Within DFT-PBEsol, CsCl-type AuTi is found to have a bulk modulus of 150 GPa.

Within DFT-PBEsol, cubic Laves phase Zn$_{2}$Zr is found to have a bulk modulus of 117 GPa.